Relaxed structures from a DFT study of Ni on Ga's site in GaAs (F-43m)

They can include metastable forms and reference structures, such as a clean host or a free molecule. Learned potentials proposed many of the starting structures, and made any amorphous part.

A periodic cell (As128Ga127Ni, charge -1, net moment 2 μB), relaxed in HSE06:
256
Lattice="-11.3671 11.3671 11.3671 11.3671 -11.3671 11.3671 11.3671 11.3671 -11.3671" pbc="T T T"
Ga 11.4 8.568 -8.56
Ga 8.567 11.399 -8.561
As 7.108 7.109 -7.107
As 12.784 7.115 -7.115
As 9.95 9.951 -7.117
As 7.115 12.784 -7.115
Ga 5.687 5.688 -5.687
Ga 11.371 5.692 -5.691
Ga 8.535 8.535 -5.695
Ga 5.691 11.371 -5.691
As 7.104 4.264 -4.263
As 12.788 4.266 -4.265
As 4.263 7.104 -4.263
As 9.947 7.107 -4.266
As 7.107 9.947 -4.266
As 4.266 12.788 -4.265
Ga 5.678 2.843 -2.843
Ga 11.369 2.844 -2.843
Ga 17.064 2.832 -2.831
Ga 2.843 5.678 -2.843
Ga 8.527 5.686 -2.845
Ga 14.213 5.681 -2.84
Ga 5.686 8.527 -2.845
Ga 11.369 8.526 -2.845
Ga 2.843 11.369 -2.843
Ga 8.526 11.37 -2.845
Ga 5.681 14.213 -2.841
Ga 2.832 17.066 -2.831
As 7.1 1.421 -1.421
As 12.79 1.422 -1.421
As 4.265 4.265 -1.417
As 9.946 4.263 -1.422
As 15.634 4.26 -1.421
As 1.42 7.1 -1.42
As 7.107 7.107 -1.422
As 12.789 7.104 -1.421
As 4.263 9.947 -1.422
As 9.946 9.947 -1.422
As 1.421 12.79 -1.421
As 7.104 12.79 -1.421
As 4.259 15.635 -1.421
As 1.384 1.384 -1.333
Ga 5.671 0.002 0.002
Ga 2.831 2.831 -0.015
Ga 8.523 2.841 -0.003
Ga 14.214 2.841 0.002
Ga 0.002 5.67 0.002
Ga 5.684 5.684 -0.004
Ga 11.368 5.684 0
Ga 2.84 8.523 -0.003
Ga 8.527 8.527 -0.001
Ga 5.683 11.368 0
Ga 11.366 11.366 0.001
Ga 2.84 14.214 0.002
As 7.1 -1.421 1.421
As 12.79 -1.421 1.422
As 1.389 -1.332 1.389
As -1.333 1.384 1.385
As 4.259 1.425 1.426
As 9.945 1.418 1.418
As 15.636 1.42 1.42
As 1.425 4.259 1.425
As 7.104 4.262 1.419
As 12.79 4.263 1.421
As -1.421 7.1 1.421
As 4.262 7.104 1.419
As 9.947 7.105 1.421
As 1.417 9.945 1.418
As 7.105 9.948 1.421
As -1.421 12.79 1.422
As 4.262 12.79 1.421
As 1.419 15.636 1.42
Ga 5.678 -2.843 2.844
Ga 11.369 -2.843 2.844
Ga 17.064 -2.831 2.832
Ga 2.835 -0.015 2.835
Ga 8.523 -0.003 2.841
Ga 14.214 0.002 2.841
Ga -0.016 2.831 2.832
Ga 5.681 2.838 2.838
Ga 11.367 2.837 2.837
Ga 17.058 2.842 2.843
Ga -2.843 5.678 2.844
Ga 2.837 5.68 2.838
Ga 8.524 5.681 2.838
Ga 14.209 5.686 2.845
Ga -0.004 8.523 2.841
Ga 5.681 8.524 2.838
Ga 11.366 8.526 2.846
Ga -2.843 11.369 2.844
Ga 2.836 11.368 2.836
Ga 8.526 11.367 2.846
Ga 0.002 14.214 2.841
Ga 5.685 14.21 2.845
Ga -2.831 17.066 2.832
Ga 2.842 17.058 2.843
As 7.104 -4.264 4.264
As 12.788 -4.265 4.267
As 4.267 -1.418 4.268
As 9.946 -1.422 4.264
As 15.634 -1.421 4.26
As 1.425 1.425 4.26
As 7.104 1.419 4.263
As 12.79 1.421 4.263
As -1.418 4.265 4.265
As 4.261 4.261 4.261
As 9.945 4.254 4.255
As 15.631 4.263 4.263
As -4.264 7.104 4.264
As 1.418 7.104 4.262
As 7.1 7.101 4.257
As 12.789 7.106 4.267
As -1.422 9.947 4.264
As 4.253 9.945 4.254
As 9.946 9.946 4.267
As -4.265 12.788 4.266
As 1.421 12.79 4.263
As 7.106 12.789 4.266
As -1.421 15.635 4.26
As 4.263 15.631 4.263
Ga 5.687 -5.687 5.688
Ga 11.371 -5.692 5.692
Ga 2.843 -2.843 5.679
Ga 8.527 -2.846 5.686
Ga 14.213 -2.841 5.682
Ga 0.002 0.002 5.671
Ga 5.685 -0.004 5.686
Ga 11.368 0 5.684
Ga -2.843 2.843 5.678
Ga 2.838 2.838 5.681
Ga 8.524 2.838 5.681
Ga 14.209 2.845 5.686
Ga -5.688 5.688 5.688
Ga -0.005 5.684 5.685
Ga 5.679 5.68 5.68
Ga 11.363 5.674 5.674
Ga -2.846 8.527 5.686
Ga 2.837 8.524 5.681
Ga 8.519 8.52 5.68
Ga -5.691 11.371 5.692
Ga 0 11.368 5.684
Ga 5.673 11.364 5.673
Ga 11.365 11.366 5.699
Ga -2.841 14.213 5.681
Ga 2.844 14.21 5.686
As 7.108 -7.108 7.109
As 12.783 -7.116 7.116
As 4.264 -4.264 7.105
As 9.947 -4.267 7.108
As 1.421 -1.421 7.101
As 7.108 -1.422 7.108
As 12.789 -1.421 7.104
As -1.421 1.421 7.1
As 4.262 1.419 7.105
As 9.948 1.421 7.106
As -4.264 4.264 7.105
As 1.418 4.262 7.105
As 7.101 4.257 7.101
As 12.789 4.267 7.107
As -7.108 7.109 7.109
As -1.423 7.107 7.107
As 4.256 7.101 7.101
As 9.94 7.086 7.086
As -4.267 9.947 7.107
As 1.421 9.948 7.105
As 7.084 9.941 7.084
As 12.782 9.949 7.123
As -7.115 12.784 7.115
As -1.422 12.79 7.104
As 4.266 12.789 7.106
As 9.948 12.782 7.123
Ga 8.535 -5.695 8.535
Ga 5.686 -2.846 8.528
Ga 11.369 -2.845 8.526
Ga 2.841 -0.003 8.523
Ga 8.527 -0.001 8.528
Ga -0.004 2.841 8.523
Ga 5.681 2.838 8.524
Ga 11.366 2.846 8.526
Ga -2.846 5.686 8.527
Ga 2.837 5.681 8.524
Ga 8.519 5.68 8.52
Ga -5.695 8.535 8.535
Ga -0.001 8.527 8.527
Ga 5.68 8.52 8.52
Ga 11.33 8.521 8.52
Ga 8.517 11.332 8.517
Ga -2.845 11.37 8.526
Ga 2.846 11.367 8.526
Ga 11.399 -8.562 8.568
Ga -8.561 11.399 8.567
As 7.107 -4.267 9.947
As 4.263 -1.422 9.947
As 9.947 -1.423 9.947
As 1.417 1.418 9.945
As 7.105 1.421 9.948
As -1.422 4.263 9.947
As 4.254 4.254 9.945
As 9.946 4.267 9.947
As -4.267 7.107 9.947
As 1.421 7.105 9.948
As 7.085 7.086 9.941
As 12.781 7.125 9.95
As -1.423 9.947 9.947
As 4.266 9.946 9.946
As 9.918 9.923 9.919
As 7.122 12.782 9.949
As 9.95 -7.118 9.951
As -7.118 9.951 9.951
Ga 8.519 8.521 11.331
Ni 11.311 11.305 11.311
Ga 8.567 -8.562 11.399
Ga 5.692 -5.692 11.371
Ga 2.843 -2.843 11.369
Ga 8.526 -2.845 11.37
Ga 5.683 0 11.369
Ga 11.366 0.001 11.366
Ga -2.843 2.844 11.369
Ga 2.836 2.837 11.368
Ga 8.526 2.846 11.367
Ga -5.691 5.692 11.371
Ga 0 5.684 11.369
Ga 5.674 5.674 11.364
Ga 11.365 5.699 11.366
Ga -2.845 8.526 11.37
Ga 2.846 8.526 11.367
Ga -8.561 8.568 11.4
Ga 0.001 11.366 11.366
Ga 5.698 11.366 11.366
As 7.115 -7.116 12.784
As 4.266 -4.265 12.788
As 1.422 -1.421 12.79
As 7.104 -1.421 12.79
As -1.421 1.422 12.79
As 4.262 1.421 12.79
As -4.266 4.266 12.788
As 1.421 4.263 12.79
As 7.106 4.267 12.789
As -7.115 7.115 12.784
As -1.422 7.104 12.79
As 4.266 7.106 12.789
As 9.949 7.125 12.782
As 7.123 9.949 12.782
Ga 5.681 -2.841 14.213
Ga 2.841 0.002 14.214
Ga 0.002 2.841 14.214
Ga 5.686 2.845 14.21
Ga -2.841 5.681 14.213
Ga 2.845 5.686 14.21
As 4.259 -1.421 15.635
As 1.419 1.42 15.636
As -1.421 4.26 15.635
As 4.263 4.263 15.632
Ga 2.832 -2.831 17.065
Ga -2.832 2.832 17.065
Ga 2.842 2.842 17.058

A periodic cell (As128Ga127Ni, charge -1, net moment 2 μB), relaxed in HSE06:
256
Lattice="-11.3671 11.3671 11.3671 11.3671 -11.3671 11.3671 11.3671 11.3671 -11.3671" pbc="T T T"
As 7.106 7.106 -7.107
As 9.946 9.947 -7.121
Ga 5.687 5.688 -5.687
Ga 11.371 5.691 -5.692
Ga 8.533 8.534 -5.696
Ga 5.691 11.372 -5.692
As 7.11 4.267 -4.266
As 12.788 4.266 -4.265
As 4.266 7.11 -4.266
As 9.948 7.108 -4.268
As 7.108 9.949 -4.268
As 4.265 12.788 -4.265
Ga 5.687 2.848 -2.845
Ga 11.368 2.844 -2.843
Ga 17.061 2.833 -2.831
Ga 2.847 5.687 -2.845
Ga 8.531 5.689 -2.846
Ga 14.211 5.683 -2.842
Ga 5.688 8.531 -2.846
Ga 11.37 8.528 -2.847
Ga 2.844 11.369 -2.843
Ga 8.527 11.371 -2.847
Ga 5.683 14.212 -2.842
Ga 2.832 17.061 -2.831
As 7.103 1.422 -1.42
As 12.788 1.423 -1.42
As 18.483 1.417 -1.415
As 1.45 1.451 -1.365
As 4.291 4.291 -1.425
As 9.947 4.265 -1.421
As 15.632 4.262 -1.421
As 1.421 7.103 -1.42
As 7.117 7.118 -1.423
As 12.788 7.106 -1.422
As 4.265 9.948 -1.421
As 9.95 9.95 -1.424
As 1.422 12.789 -1.42
As 7.105 12.789 -1.422
As 4.261 15.632 -1.421
As 1.416 18.483 -1.415
Ga 5.673 0.003 0.001
Ga 11.367 0 -0.002
Ga 8.523 2.843 -0.002
Ga 14.211 2.843 0.003
Ga 2.872 2.872 -0.015
Ga 0.002 5.673 0.001
Ga 5.7 5.701 -0.002
Ga 11.368 5.686 0.001
Ga 2.842 8.524 -0.002
Ga 8.533 8.533 0.001
Ga -0.001 11.367 -0.002
Ga 5.685 11.368 0.001
Ga 2.842 14.212 0.003
As 7.1 -1.421 1.42
As 12.788 -1.42 1.42
As 1.348 -1.349 1.356
As -1.349 1.349 1.356
As 4.259 1.426 1.421
As 9.945 1.42 1.42
As 15.633 1.421 1.42
As 1.425 4.259 1.421
As 7.105 4.265 1.421
As 12.788 4.265 1.424
As -1.421 7.101 1.42
As 4.264 7.106 1.421
As 9.948 7.107 1.424
As 1.42 9.946 1.42
As 7.107 9.949 1.424
As -1.421 12.789 1.42
As 4.265 12.789 1.424
As 1.42 15.633 1.42
Ga 5.676 -2.843 2.842
Ga 11.367 -2.841 2.841
Ga 17.053 -2.837 2.838
Ga 2.807 -0.024 2.801
Ga 8.522 -0.003 2.84
Ga 14.211 0.003 2.84
Ga 19.925 0.023 2.802
Ga -0.024 2.808 2.802
Ga 5.68 2.837 2.838
Ga 11.366 2.841 2.841
Ga 17.056 2.843 2.842
Ga -2.843 5.677 2.842
Ga 2.836 5.68 2.838
Ga 8.525 5.683 2.842
Ga 14.208 5.688 2.849
Ga -0.003 8.523 2.84
Ga 5.682 8.525 2.842
Ga -2.842 11.368 2.841
Ga 2.841 11.366 2.841
Ga 0.002 14.211 2.84
Ga 5.687 14.208 2.849
Ga -2.837 17.054 2.838
Ga 2.842 17.057 2.842
Ga 0.023 19.926 2.802
Ga 11.366 8.528 2.851
Ga 8.527 11.367 2.851
As 4.252 -1.415 4.249
As 1.419 1.42 4.246
As 18.481 1.415 4.249
As -1.415 4.253 4.249
As 1.414 18.481 4.249
As 7.103 -4.263 4.264
As 12.787 -4.261 4.263
As 9.945 -1.422 4.263
As 15.629 -1.419 4.262
As 7.104 1.419 4.262
As 12.788 1.422 4.263
As 4.26 4.261 4.26
As 9.946 4.261 4.263
As 15.63 4.263 4.264
As -4.264 7.103 4.264
As 1.419 7.104 4.262
As 7.103 7.103 4.262
As 12.788 7.109 4.273
As -1.422 9.946 4.263
As 4.26 9.946 4.263
As 9.947 9.948 4.273
As -4.261 12.788 4.263
As 1.421 12.788 4.263
As 7.109 12.789 4.273
As -1.42 15.63 4.262
As 4.263 15.631 4.264
Ga 5.687 -5.688 5.688
Ga 11.37 -5.683 5.686
Ga 2.841 -2.842 5.672
Ga 8.525 -2.845 5.686
Ga 14.21 -2.838 5.682
Ga -0.001 0 5.665
Ga 5.675 -0.005 5.675
Ga 11.366 0 5.684
Ga -2.843 2.842 5.672
Ga 2.833 2.833 5.671
Ga 8.523 2.838 5.682
Ga 14.208 2.845 5.686
Ga -5.688 5.688 5.688
Ga -0.005 5.676 5.675
Ga 5.679 5.679 5.68
Ga 11.363 5.683 5.686
Ga -2.845 8.525 5.686
Ga 2.838 8.524 5.682
Ga 8.521 8.522 5.689
Ga -5.684 11.371 5.686
Ga -0.001 11.367 5.684
Ga 5.683 11.363 5.686
Ga -2.839 14.211 5.682
Ga 2.844 14.209 5.686
As 7.107 -7.108 7.111
As 12.789 -7.1 7.105
As 4.261 -4.262 7.101
As 9.945 -4.265 7.108
As 1.42 -1.42 7.096
As 7.1 -1.421 7.102
As 12.787 -1.42 7.106
As -1.421 1.42 7.096
As 4.258 1.418 7.099
As 9.946 1.42 7.106
As -4.263 4.262 7.101
As 1.417 4.259 7.099
As 7.1 4.257 7.102
As 12.788 4.265 7.108
As -7.108 7.108 7.111
As -1.422 7.101 7.102
As 4.256 7.101 7.102
As 9.944 7.1 7.105
As -4.266 9.946 7.108
As 1.42 9.946 7.106
As 7.1 9.944 7.105
As -7.101 12.79 7.105
As -1.421 12.788 7.106
As 4.265 12.789 7.108
Ga 8.534 -5.694 8.536
Ga 5.683 -2.845 8.525
Ga 11.367 -2.844 8.527
Ga 2.839 -0.004 8.52
Ga 8.522 -0.002 8.524
Ga -0.004 2.839 8.52
Ga 5.678 2.836 8.521
Ga 11.366 2.844 8.527
Ga -2.845 5.684 8.525
Ga 2.835 5.678 8.521
Ga 8.519 5.68 8.522
Ga -5.695 8.534 8.536
Ga -0.002 8.523 8.524
Ga 5.679 8.52 8.522
Ga -2.845 11.368 8.527
Ga 2.844 11.366 8.527
Ga 11.408 -8.538 8.557
Ga 11.325 8.538 8.557
Ga 8.537 11.326 8.557
Ga -8.538 11.408 8.557
As 7.105 -4.265 9.946
As 4.261 -1.422 9.945
As 9.944 -1.422 9.947
As 1.416 1.417 9.943
As 7.101 1.419 9.946
As 4.249 4.249 9.944
As -1.423 4.262 9.945
As 9.945 4.264 9.947
As -4.266 7.105 9.946
As 1.419 7.102 9.946
As 7.075 7.076 9.942
As -1.423 9.944 9.947
As 4.263 9.945 9.947
As 9.95 -7.116 9.952
As 9.916 9.917 10.003
As -7.117 9.95 9.952
Ga 8.562 -8.562 11.399
Ga 5.69 -5.69 11.371
Ga 2.842 -2.842 11.37
Ga 8.524 -2.845 11.37
Ga -0.001 0 11.369
Ga 5.681 -0.001 11.369
Ga -2.843 2.842 11.37
Ga 2.833 2.834 11.368
Ga 8.524 2.843 11.365
Ga -5.691 5.69 11.371
Ga -0.002 5.681 11.369
Ga 5.666 5.667 11.365
Ga 11.364 5.694 11.368
Ga -2.845 8.524 11.37
Ga 2.842 8.524 11.365
Ga 8.494 8.495 11.353
Ga -8.563 8.562 11.399
Ga 5.693 11.364 11.368
As 7.113 -7.114 12.783
As 4.264 -4.265 12.789
As 1.42 -1.421 12.792
As 7.101 -1.422 12.791
As -1.422 1.421 12.792
As 4.259 1.419 12.791
As -4.265 4.265 12.789
As 1.418 4.26 12.791
As 7.102 4.261 12.788
As -7.115 7.114 12.783
As -1.422 7.102 12.791
As 4.261 7.103 12.788
As 9.941 7.108 12.789
As 7.107 9.941 12.789
Ga 5.678 -2.841 14.216
Ga 2.839 0 14.218
Ga 0 2.839 14.218
Ga 5.684 2.842 14.209
Ga -2.842 5.679 14.216
Ga 2.841 5.684 14.209
As 4.257 -1.422 15.64
As 1.418 1.419 15.64
As -1.422 4.258 15.64
As 4.263 4.264 15.629
Ga 2.828 -2.828 17.076
Ga -0.001 0 17.075
Ga -2.829 2.828 17.076
Ga 2.845 2.845 17.056
As 1.412 -1.413 18.507
As -1.413 1.413 18.507
Ni -0.001 0 22.606

A periodic cell (As128Ga127Ni, charge -2, net moment 1 μB), relaxed in HSE06:
256
Lattice="-11.3671 11.3671 11.3671 11.3671 -11.3671 11.3671 11.3671 11.3671 -11.3671" pbc="T T T"
As 12.78 9.952 -9.954
As 12.79 7.102 -7.103
As 9.945 9.947 -7.114
Ga 5.689 5.689 -5.689
Ga 11.374 5.678 -5.68
Ga 8.531 8.528 -5.69
Ga 14.214 8.518 -5.68
Ga 11.365 11.362 -5.69
Ga 8.521 14.207 -5.689
As 7.104 4.263 -4.263
As 4.271 7.112 -4.264
As 9.948 7.104 -4.263
As 15.635 7.096 -4.261
As 7.108 9.949 -4.265
As 4.262 12.789 -4.262
As 9.943 12.785 -4.265
Ga 11.375 2.84 -2.838
Ga 17.091 2.801 -2.776
Ga 8.526 5.684 -2.841
Ga 14.212 5.681 -2.832
Ga 5.688 8.53 -2.843
Ga 11.365 8.527 -2.839
Ga 2.842 11.367 -2.84
Ga 8.525 11.368 -2.84
Ga 5.684 14.209 -2.838
Ga 2.834 17.058 -2.831
As 12.797 1.42 -1.421
As 4.257 4.259 -1.422
As 9.948 4.262 -1.42
As 15.629 4.263 -1.419
As 7.105 7.105 -1.419
As 12.785 7.107 -1.419
As 4.263 9.946 -1.418
As 9.944 9.948 -1.417
As 1.421 12.789 -1.418
As 7.105 12.787 -1.416
As 4.262 15.63 -1.418
Ga 11.375 0.004 -0.001
Ga 17.073 0.055 -0.021
Ga 2.823 2.826 -0.015
Ga 8.524 2.837 -0.004
Ga 14.213 2.848 0.009
Ga 19.838 2.819 -0.021
Ga 5.678 5.678 -0.004
Ga 11.363 5.689 0.007
Ga 17.045 5.679 0.009
Ga 2.836 8.519 -0.003
Ga 8.522 8.527 0.008
Ga 5.685 11.364 0.009
Ga 2.847 14.206 0.008
Ga 5.686 17.045 0.008
Ga 0.004 17.061 0.004
Ga 2.832 19.889 0.005
As 7.103 -1.423 1.422
As 12.794 -1.419 1.419
As 4.256 1.418 1.417
As 9.947 1.421 1.422
As 15.619 1.422 1.434
As 21.308 1.42 1.398
As 1.414 4.256 1.415
As 7.102 4.254 1.414
As 12.783 4.267 1.426
As 4.258 7.1 1.417
As 9.944 7.108 1.428
As 1.418 9.945 1.419
As 7.105 9.947 1.431
As -1.419 12.789 1.422
As 4.267 12.787 1.43
As 1.423 15.629 1.424
As 7.105 15.625 1.43
Ga 5.686 -2.849 2.848
Ga 11.373 -2.838 2.837
Ga 17.067 -2.826 2.824
Ga 2.834 -0.01 2.835
Ga 8.525 -0.001 2.842
Ga 14.204 0.009 2.848
Ga 19.891 0.002 2.817
Ga -0.016 2.826 2.824
Ga 5.677 2.836 2.837
Ga 11.363 2.847 2.848
Ga 17.043 2.85 2.841
Ga 2.833 5.675 2.834
Ga 8.516 5.678 2.838
Ga -0.004 8.519 2.837
Ga 5.678 8.517 2.847
Ga -2.841 11.367 2.842
Ga 2.844 11.358 2.845
Ga 0.007 14.207 2.848
Ga -2.832 17.058 2.835
Ga 0.004 19.889 2.833
Ga 14.2 5.692 2.851
Ga 11.351 8.541 2.863
Ga 8.526 11.366 2.869
Ga 5.702 14.19 2.867
Ga 2.85 17.042 2.851
As 12.792 -4.258 4.259
As 18.475 -4.258 4.257
As 4.263 -1.423 4.263
As 9.946 -1.423 4.264
As 15.633 -1.419 4.258
As 1.416 1.418 4.257
As 7.103 1.421 4.263
As 12.78 1.423 4.272
As 18.471 1.421 4.255
As -1.423 4.259 4.258
As 4.257 4.256 4.258
As 9.944 4.268 4.267
As 15.624 4.268 4.27
As -4.265 7.112 4.272
As 1.416 7.1 4.259
As 7.103 7.092 4.252
As 12.781 7.111 4.271
As -1.419 9.946 4.264
As 4.262 9.945 4.263
As 9.942 9.95 4.289
As -4.263 12.789 4.263
As 1.429 12.787 4.268
As 7.113 12.779 4.295
As -1.419 15.63 4.263
As 4.27 15.622 4.271
Ga 8.529 -2.85 5.686
Ga 14.214 -2.837 5.679
Ga 5.684 -0.003 5.684
Ga 11.362 0.002 5.689
Ga 17.052 0.004 5.678
Ga 2.836 2.836 5.678
Ga 8.521 2.848 5.686
Ga 14.203 2.848 5.69
Ga -5.69 5.689 5.69
Ga -0.005 5.678 5.679
Ga 5.675 5.685 5.676
Ga 11.351 5.702 5.7
Ga -2.844 8.53 5.689
Ga 2.846 8.517 5.679
Ga 8.47 8.547 5.707
Ga 14.19 8.541 5.7
Ga 5.723 11.302 5.725
Ga 0.008 11.364 5.686
Ga -2.839 14.209 5.684
Ga 2.866 14.19 5.703
Ga 5.702 17.026 5.703
As 12.8 -7.093 7.104
As 9.946 -4.272 7.106
As 1.421 -1.423 7.104
As 7.105 -1.425 7.106
As 12.788 -1.422 7.105
As 4.262 1.421 7.104
As 9.943 1.424 7.108
As -4.264 4.263 7.105
As 1.413 4.254 7.103
As 7.104 4.271 7.105
As 12.783 4.269 7.108
As -1.42 7.105 7.105
As 4.251 7.092 7.104
As 9.941 7.128 7.107
As -4.266 9.949 7.108
As 1.43 9.947 7.106
As 12.764 9.951 7.107
As -1.417 12.787 7.106
As 4.294 12.78 7.114
As 1.429 15.625 7.106
As 7.113 15.598 7.114
As 7.159 9.968 7.16
As 9.924 12.733 7.161
Ga 8.526 -5.71 8.527
Ga 14.214 -5.679 8.517
Ga 5.685 -2.85 8.53
Ga 11.365 -2.849 8.522
Ga 2.842 -0.001 8.526
Ga 8.525 -0.001 8.526
Ga -0.005 2.837 8.525
Ga 5.685 2.848 8.522
Ga 11.365 2.849 8.531
Ga -2.842 5.684 8.527
Ga 2.837 5.678 8.517
Ga 8.524 5.709 8.525
Ga -5.691 8.528 8.531
Ga 0.008 8.527 8.522
Ga 5.706 8.547 8.471
Ga -2.841 11.368 8.525
Ga 2.868 11.366 8.527
Ni 8.471 11.421 8.471
Ga -5.69 14.207 8.522
Ga 11.317 8.576 8.577
As 9.942 -7.13 9.943
As 7.105 -4.272 9.947
As 12.785 -4.269 9.945
As 4.263 -1.423 9.947
As 9.944 -1.424 9.945
As 1.421 1.421 9.948
As 7.108 1.424 9.944
As -1.421 4.262 9.949
As 4.266 4.268 9.945
As 9.945 4.273 9.946
As -4.264 7.104 9.949
As 1.427 7.108 9.945
As 7.106 7.128 9.942
As 12.779 7.113 9.941
As -7.115 9.947 9.946
As -1.418 9.948 9.945
As 4.288 9.95 9.943
As 9.856 10.037 9.856
As 7.16 12.733 9.925
As -4.266 12.785 9.944
Ga 8.575 8.576 11.317
Ga 11.317 11.317 11.317
Ga 11.351 -5.703 11.352
Ga 2.836 -2.838 11.374
Ga 8.522 -2.849 11.366
Ga -0.002 0.004 11.376
Ga 5.688 0.002 11.363
Ga 11.365 -0.002 11.366
Ga -2.839 2.84 11.376
Ga 2.847 2.847 11.364
Ga 8.53 2.849 11.366
Ga 0.006 5.689 11.364
Ga 5.699 5.702 11.352
Ga -2.84 8.527 11.366
Ga 2.861 8.541 11.352
Ga -5.691 11.362 11.366
As 7.103 -7.094 12.801
As 4.258 -4.258 12.793
As 9.944 -4.269 12.786
As 1.418 -1.419 12.795
As 7.104 -1.422 12.789
As -1.421 1.42 12.798
As 4.271 1.423 12.781
As 1.425 4.267 12.784
As 7.107 4.269 12.784
As -7.104 7.102 12.791
As -1.42 7.107 12.786
As 4.27 7.111 12.782
As 9.941 7.113 12.78
As 7.106 9.951 12.765
Ga 8.516 -5.679 14.215
Ga 5.678 -2.837 14.215
Ga 2.847 0.009 14.205
Ga 0.008 2.848 14.214
Ga 5.689 2.848 14.204
Ga -2.833 5.68 14.213
Ga 2.85 5.692 14.201
As 4.257 -1.419 15.634
As 1.433 1.422 15.62
As -1.42 4.263 15.63
As 4.269 4.268 15.625
As -4.262 7.096 15.635
Ga 2.84 2.85 17.043
Ga 0.008 5.679 17.046
Ga 5.677 0.004 17.053
Ga -0.022 0.055 17.074
Ga -2.777 2.801 17.092
As 4.256 -4.258 18.475
As 4.255 1.421 18.472
Ga -0.021 2.819 19.839
Ga 2.816 0.001 19.892
As 1.397 1.42 21.309
